Simulation summary

With HSE06, we obtain for WSBr2I2 [P1] a calculated E_gap of 1.4 eV.